r2SCAN run on Zn_Rh at the Σ3 (112)[1-10] STGB in CsCl-type RhAl, on the Rh site under the strongest compression, 1 solute/0.87 nm² (remark: not checked against measurements) finished: E_seg vs. substitutional solute in bulk RhAl (E_seg < 0: segregation favored) = -0.13 eV